Computed values

Al at the Si site near the SiO2-on-Al0.25Ga0.75N polar-face interfaces, Al0.25Ga0.75N(000-1)/a-SiO2, N face, interface 2, 1.9 Å into a-SiO2, site coordinated by 1 N + 3 O
functional: HSE06 hybrid DFT
remark: one site in one model
net magnetic moment (spin only) in charge state -1: 0.00 Bohr magnetons
shortest interatomic distance from the Al atom to a bonded neighbour, O, charge state -1: 1.715 Å
IAO charge of the Al atom, charge state -1: 1.28 e

a regular Si-Si bond with added H and F near the interface of nitrided SiO2 on Si(001), 1.2 Å into the Si from interface 1
functional: HSE06 hybrid DFT
remark: one site in one model
net magnetic moment (spin only) in charge state 0: 0.00 Bohr magnetons

SiO2/4H-SiC(11-20) interface with one nearby C atom replaced by Si, distance to interface 1: 0.5 Å, within 4H-SiC, site coordination: 4 Si
functional: HSE06 hybrid DFT
remark: one site in one model
net magnetic moment (spin only) in charge state +2: 0.00 Bohr magnetons
shortest interatomic distance from the Si atom to a bonded neighbour, O, charge state +2: 1.804 Å
IAO charge of the Si atom, charge state +2: 0.13 e